{"formula": "Dy-substituted rutile TiO2 (8-f.u. supercell, 2 Dy_Ti, 1 oxygen vacancy)", "case": "lowest-energy configuration found, zero stress, space group Imm2, ideal rutile axes a ≤ b", "xc": "r²SCAN+rVV10", "remark": "not checked against measurements; undoped rutile TiO2 comes out much too soft; includes local shifts around the defects", "avg. Ti polar shift ∥ a [Å]": 0.081, "mean Ti polar displacement along the b axis [Å]": 0.081, "c component of the average Ti polar displacement [Å]": 0.000, "point-charge polarization with formal ionic charges [μC cm⁻²]": 10.0}